| formula | space group | system | functional | remark | lowest Γ-point phonon frequency excluding acoustic modes (imaginary reported as negative) [cm^-1] |
|---|---|---|---|---|---|
| ScNb2Mn3 | P4/mmm | at 2 GPa | HSE06 hybrid DFT | doubtful: the run may have ended in a false, metastable or unconverged electronic or spin state | 106.4 |